formula & symmetry & system & theory & remark & result \\
\hline
Mo & Im-3m & randomly placed interstitial H atoms, 6.0 per 100 lattice sites & DFT (PBEsol) & - & typical H–H nearest-neighbor distance 3.55 Å; typical shortest H–Mo distance for each H atom 1.83 Å; typical Mo–Mo nearest-neighbor distance 2.67 Å \\
α-quartz silicon(IV) oxide & P3₂21 & Ge–O defect pair (Ge_{Si}–Oᵢ), charge +2, spin 1, about C1 symmetry, nucleus: O with 2 Si at 1.57 to 1.65 Å, 3.32 Å from the atom with the most spin & HSE06 hybrid DFT & - & ¹⁷O A-tensor eigenvalue of smallest magnitude -2.39 MHz; ¹⁷O A-tensor eigenvalue of intermediate magnitude -2.63 MHz; ¹⁷O A-tensor eigenvalue of largest magnitude -7.17 MHz; core-polarization contribution to the ¹⁷O isotropic hyperfine coupling constant 1.02 MHz \\
C & Fd-3m & interstitial He at the intrinsic stacking fault on (111), charge 0, relative to its lowest site in the bulk & r2SCAN (VASP) & not checked against measurements & E_seg (1.0 Å from the fault midplane, coordinated by 6 C) -1.460 eV; E_seg (3.4 Å from the fault midplane, coordinated by 4 C) 0.015 eV; E_seg (9.0 Å from the fault midplane, coordinated by 4 C) 0.000 eV \\
gaseous HfF2(OH)2⁺ & - & doublet, cation of: difluorodihydroxohafnium & ωB97X-D3(BJ) & - & central atom–ligand distance d(Hf–F) 1.872 Å; central atom–ligand distance d(Hf–O) 2.003 Å; bond angle ∠(F–Hf–F) 117 °; smallest angle between Hf–F and Hf–O bonds at the same Hf atom 113 °; largest F–Hf–O bond angle 118 °; bond angle ∠(O–Hf–O) 70 ° \\
AlN(101̄0) with 1 ML NH₂ atop surface Al and 1 ML H atop surface N (one per site) & - & gain peak (mostly the N-H stretch of hydrogen-bonded NH bonded to three Al) in the infrared difference spectrum (after less before, reacting groups only, field normal to the surface, 20 cm-1 line width) of the step N-H* + HfCl4 → N-HfCl3* + HCl, 0.9 nm² surface cell & r2SCAN+rVV10 & noisy force constants; the product may have lower forms & vibrational frequency in the harmonic approximation 3132 1/cm \\
gas-phase reaction SiMe(NMe2)3 → SiHMe(NMe2)2 + MeN=CH2 & - & - & transition-state theory on PBE0-D3(BJ) & not checked against measurements & log10 k_uni (s⁻¹) in the high-pressure limit at 200 °C -23.2; log10 k_uni (s⁻¹) in the high-pressure limit at 300 °C -16.8; log10 k_uni (s⁻¹) in the high-pressure limit at 400 °C -12.4 \\
vacuum-separated HfO₂ (111) slab containing 5 cation planes and constructed from the nonpolar orthorhombic structure (space group Pbcn) & - & indices based on a 4.9 × 5.7 × 5.2 Å unit cell, -1.5% in-plane biaxial strain, no adsorbates & r2SCAN+rVV10 & not checked against measurements; the film left that phase as it relaxed, and what it became depends on the search & interlayer spacing between cation layers 1 and 2 (numbered from the surface, averaged over both faces) 2.855 Å; interlayer spacing between cation layers 2 and 3 (numbered from the surface, averaged over both faces) 2.858 Å \\
H2 adsorbed on Si-terminated tetragonal MoSi2(112) precovered with 9.7 H per nm² & - & 1.24 nm² cell & rev-vdW-DF2 & - & net atoms-in-molecules (AIM) charge of the adsorbate -0.01 e; work function shift upon adsorption -0.01 eV; largest harmonic frequency of the adsorbed species 4261 1/cm \\
bare Ru(0001) & - & tricarbonyl(2,3-dimethylbutadiene)ruthenium adsorbed on a full inhibitor layer of 3-hexyne (bound by hexyne → C6H9* + ½ H2; 3.2 per nm²), 1.57 nm² cell & rev-vdW-DF2//r2SCAN+rVV10 & not checked against measurements & molecular E_ads, negative for exothermic adsorption -0.37 eV \\
short-circuited Ir(001)/BaTiO₃(001)/Ir(001) capacitor with a tetragonal P4mm film & - & 17 cation planes thick, ending in TiO2, fcc Ir strained to fit the film, abrupt single-domain model & LDA on r2SCAN+rVV10 geometries & the same calculation in HSE06 missed its lab check; carriers spilled into the film in r2SCAN+rVV10, so barriers and fields reflect a pinned band edge, not the interface & n-type SBH (polarization away from the interface) 0.24 eV; electron barrier height for polarization directed toward the interface -0.33 eV; Φp (P pointing away from the interface) 1.52 eV; hole barrier height for polarization directed toward the interface 2.09 eV \\
gas-phase dissociation Mo(NtBu)2Cl2 → Mo(NtBu)Cl2 + NtBu & - & - & r2SCAN-D4//ωB97X-D3(BJ) & not checked against measurements; the double hybrid and the other functionals disagree & BDE(0 K) 4.47 eV \\
gas-phase dissociation ZnMe(OPh)⁺ → Zn(OPh)⁺ + CH3 & - & - & ωB97M-V//ωB97X-D3(BJ) & not checked against measurements; a ground state's spin is unsure & fragmentation energy at 0 K 3.24 eV \\
gas-phase reaction Al(SiMe3)Cl2 → AlCl2 + SiMe3 & - & - & a collision-limit estimate on ωB97M-V//PBE0-D3(BJ) & not checked against measurements & upper bound on log10(k∞/s⁻¹) at 200 °C -15.5; upper bound on log10(k∞/s⁻¹) at 300 °C -9.6; upper bound on log10(k∞/s⁻¹) at 400 °C -5.4 \\
polar orthorhombic (Pca2_1) Hf₀.₅Zr₀.₅O₂, La on 12.5% of cation sites, Si on 6.25% of cation sites, compensating O vacancies on 3.12% of O sites & - & no applied stress, one SQS realization with cell contents Hf₁₃Zr₁₃La₄Si₂O₆₂ & HSE06 hybrid DFT & not checked against measurements; the polar phase is strongly distorted & one third of the trace of the optical dielectric tensor 4.31 \\
AlSb & F-43m & antiphase boundary on (110), with 2×10²⁰ free holes per cm³ & r2SCAN meta-GGA & - & expansion normal to the fault plane 0.042 Å \\
amorphous InGaZnO₄ (a-InGaZnO₄) & - & Ga atom (bonded to 4 O; 2.83 Å from the defect) at interstitial H (charge +1; as a hydroxyl; nearest metals Ga at 2.4 Å, Zn at 2.5 Å, In at 2.7 Å, Ga at 2.8 Å and In at 3.1 Å) & r2SCAN meta-GGA & not checked against measurements; a learned potential made the glass; without the cell's charged background, about 0.2 eV higher per unit of positive charge; with the core hole its sign may differ & initial-state chemical shift of the Ga 1s binding energy from its mean in the defect-free film 0.02 eV; Ga 1s binding energy shift in the initial-state approximation, relative to the same atom without the defect 0.20 eV \\